First-principles data

Crystal  Space group  Theory  E_f [eV per atom]
AsB₂N  Cm, #8  PBEsol  -0.1
Ge₄PbSiTa₂  P-42m, #111  r²SCAN  0.6